Simulation summary

crystal; space group; case; method; remark; result
bulk NiCl2; R-3m; etch reaction NiCl2(s) + 2 CH3CN(g) → NiCl2(CH3CN)2(g); rev-vdW-DF2//r2SCAN+rVV10; "only r2SCAN+rVV10 has a lab check's verdict; another spin state is close in energy"; ΔE_overall per atom removed 0.71 eV
InGaZnO4 in the amorphous phase; -; "O atom (bonded to 1 Ga and 3 Zn; 3.43 Å from the defect) at an O vacancy (charge +2; the missing O was bonded to 1 Ga and 2 Zn; nearest metals Zn at 2.2 Å, Ga at 2.5 Å, Zn at 2.8 Å, Ga at 3.1 Å and Ga at 3.5 Å)"; HSE06 on r2SCAN geometries; "such values missed their lab check; a learned potential made the glass"; oxygen-17 quadrupolar coupling C_Q -2.38 MHz
water molecule taken up intact or as two OH groups by an amorphous oxide of indium, gallium and zinc in the atomic ratio 1:3:6; -; at a site beside a void where it rests at charge 0 as two hydroxyls, with O bonded to Zn at 2.01 Å, Zn at 2.22 Å, In at 2.28 Å, and O bonded to Ga at 2.06 Å, In at 2.17 Å, In at 2.20 Å; HISS; "a learned potential made the glass; not checked against measurements, and a related check on crystals missed; one site in one model"; energy difference ΔE (two hydroxyls minus intact molecule) -0.69 eV
the gas-phase ion-pair formation e⁻ + AlCl3(thf) → AlCl2(thf)⁺ + Cl⁻ + e⁻; -; thf: tetrahydrofuran; ωB97M-V//ωB97X-D3(BJ); not checked against measurements; thermochemical threshold Eth(0 K) 7.41 eV
Nb(110) with 0.8×10¹⁴ Cl/cm² on its terrace; -; etch step *NbCl2 + *Cl → NbCl3(g) (the Nb is an adatom, and takes Cl from the terrace), 1.23 nm² cell; rev-vdW-DF2//r2SCAN+rVV10; not checked against measurements; "reaction energy to the adsorbed products, before desorption 0.51 eV; E_rxn to the adsorbed product (lowest-energy configuration found) 0.36 eV"
scandium osmium carbide (Sc3OsC4); C2/m; r2SCAN structure, axes b < c < a; HSE06 + Boltzmann transport with a constant relaxation time; "the same calculation in r2SCAN missed its lab check on Hall coefficients for a constant mean free path; may not be converged; so anisotropic that a polycrystal's value can lie far from the mean"; ordinary Hall coefficient R0 in the weak-field limit at 295 K, averaged over directions (negative for electron-like carriers) 1.69 ×10⁻¹⁰ m³/C
C; Fd-3m; Cl on C's site, charge 0, spin 3/2, about C2v symmetry, nucleus: C with 4 C at 1.54 to 1.56 Å, 2.55 Å from the atom with the most spin, mean of 4 alike; PBEsol on HSE06 geometries; the ground state is unsure; "¹³C isotropic hyperfine parameter a_iso 9.72 MHz; axial component b of the carbon-13 hyperfine tensor (A∥ = a + 2b) 0.45 MHz; ∫(ρ↑ − ρ↓) dV over the atom's Voronoi cell 0.016 electrons"
OH-terminated amorphous SiO2 (4.1 OH nm⁻²); -; band of the antisymmetric deformation of CH3 bonded to N (4 modes per cell) at the reacting site after the step O-H* + SiMe3(NMe2) → O-SiMe2(NMe2)* + CH4, 1.5 nm² cell; rev-vdW-DF2; "not checked against measurements; one small patch, and a learned potential made the glass; the product may have lower forms"; absolute IR intensity A per cell (E-field perpendicular to the surface) 7.5 km/mol
the reaction Ta(CH3O)3N* → Ta(CH3O)3* + N* on N-terminated ε-TaN(10-11); -; -; optB88-vdW//rev-vdW-DF2; this method puts whole depositions too far uphill; reaction energy for separately adsorbed reactants and products 0.75 eV
tetragonal (P4mm) BaTiO3(001) sandwiched between short-circuited Ir(001) electrodes; -; 16 cation planes thick, ending in TiO2 below and BaO above, fcc Ir strained to fit the film, abrupt single-domain model, polarized away from the top interface; r2SCAN+rVV10; not checked against measurements; "out-of-plane strain at the film center relative to bulk with the same in-plane lattice parameters -0.3 %; average out-of-plane polar off-centering of cations relative to anions in the bulk 0.14 Å"
amorphous Al2O3 with 7.2 OH per nm²; -; Al atom (bonded to 3 N, and to O of the surface) of intact adsorbed Al(NMe2)3, coverage 0.90 per nm²; r2SCAN+rVV10; "one small patch, and a learned potential made the glass; the surface is metastable, as it has a lower form; at best metastable, as a reacted form is lower; a bond of the surface opens"; "smallest bonded Al–N distance 1.81 Å; longest Al–N bond 2.01 Å; aluminum–oxygen bond distance to the surface 1.87 Å; Δz above the uppermost heavy atom of the adsorbate-free surface 1.0 Å"
O-terminated TiN(111) (1 ML of O on the sites of the next N layer, with H on one third of the O atoms); -; B atom (bonded to 3 Cl, and to O of the surface) of intact adsorbed BCl3, coverage 1.08 per nm²; PBEsol ΔSCF on r2SCAN+rVV10 geometries; "not checked against measurements; an idealized termination"; XPS chemical shift of B 1s vs. B bonded to 3 Cl in BCl3(g) (adsorbate-free surface work function added) -3.37 eV
gaseous TiF4(NMe3); -; name: tetrafluoro(trimethylamine)titanium; ωB97X-D3(BJ); -; "stockholder (Hirshfeld) charge on Ti 0.68 e; Hirshfeld atomic charge of each F -0.23 e; Hirshfeld charge on the trimethylamine ligand 0.26 e"
1T-hafnium disulphide; -; point defect F(S), with the pure elements as reservoirs; rev-vdW-DF2 with HSE06 band edges; not checked against measurements; "defect formation energy E^f for a mid-gap Fermi level -2.44 eV; energetically most favorable charge state, Fermi level halfway between VBM and CBM 1 e"
2-atom W cluster on the bare, p(2×2)-reconstructed Ge(100) surface with buckled dimers; -; lowest form found, including any reaction with the surface; r2SCAN+rVV10; "this method missed its lab check; may include a change of the surface itself; an atom lies within the surface; it reacts with the surface, and a lower structure may well be missing"; "energy gain per atom on clustering of isolated adatoms (positive if clustering is favourable) 0.28 eV; energy per atom relative to the bulk metal 2.60 eV; average energy per atom needed to remove all atoms of the cluster from the surface to vacuum as free atoms 5.75 eV"
the Cu vacancy on fcc Cu(210); -; ideal cut; RPBE; "not checked against measurements; this ideal face wouldn't be stable in equilibrium"; energy of formation relative to the bulk 0.03 eV